Calculated properties

compound  system  method  mean Ta–N bond distance [Å]  shortest C···H contact between neighbouring molecules [Å]  closest approach of hydrogen atoms in different molecules [Å]  closest approach of carbon atoms in different molecules [Å]
solid Ta(C15H28N3)2(C3H9NSi)(NMe2) (C15H28N3 has SMILES CN(C)C(=NC1CCCCC1)[N-]C1CCCCC1, C3H9NSi has SMILES C[Si](C)(C)[N-2])  molecular crystal, space group P21/c, 4 formula units per primitive cell  rev-vdW-DF2  2.142  2.58  2.02  3.58